First-principles data

* In2S3 monolayer (α-In2Se3 prototype), in a form with sixfold metals and the middle anion moved towards a lower metal, on the polar form's lattice: LDA (remark: not checked against measurements) energy relative to the polar form -48.70 meV per 5-atom cell
* Ga2S3 monolayer (α-In2Se3 prototype), at -4% biaxial strain, in a form with sixfold metals and the middle anion centred (AbCaB), on the polar form's lattice: HSE06 on r²SCAN+rVV10 geometries (remark: not checked against measurements) energy relative to the polar form 293.04 meV per 5-atom cell
* two-dimensional α-type In2Se3 monolayer, at +4% biaxial strain, in a form with sixfold metals and the middle anion moved along a lattice vector, on the polar form's lattice: r²SCAN (remark: not checked against measurements) energy relative to the polar form 130.88 meV per 5-atom cell
* Ga2Se3 monolayer (α-In2Se3 prototype), at +4% biaxial strain, in a form with sixfold metals and the middle anion moved along a lattice vector, on the polar form's lattice: LDA (remark: not checked against measurements) energy relative to the polar form 34.04 meV per 5-atom cell